First-principles data

formula & case & functional & remark & result \\
\hline
bare anatase TiO2(101) & Cl atom (bonded to Si) of intact adsorbed SiHCl3, coverage 0.86 per nm² & PBEsol ΔSCF on r2SCAN+rVV10 geometries & not checked against measurements; at best metastable, as a reacted form is lower & EB(Cl 2p3/2) − EB(Cl 2p3/2, Cl bonded to Si in SiHCl3 gas) -0.52 eV \\
amorphous HfO2 bearing 6.7 fluorine atoms per square nanometer & Cl atom (bonded to Ti; Cl-Ti 2.20 Å) of intact adsorbed TiCl4, coverage = 0.84/nm2 & r2SCAN ΔSCF on r2SCAN+rVV10 geometries & not checked against measurements; one small patch, and a learned potential made the glass; the surface is metastable, as it has a lower form; a bond of the surface opens & EB(Cl 2p3/2) − EB(Cl 2p3/2, Cl bonded to Ti in TiCl4 gas) -2.34 eV; initial-state contribution to the Cl 2p3/2 core-level shift relative to Cl bonded to Ti in gas-phase TiCl4 -0.99 eV; Cl 2p3/2 BE shift due to final-state effects, referenced to Cl bound to Ti in TiCl4 vapor -1.35 eV \\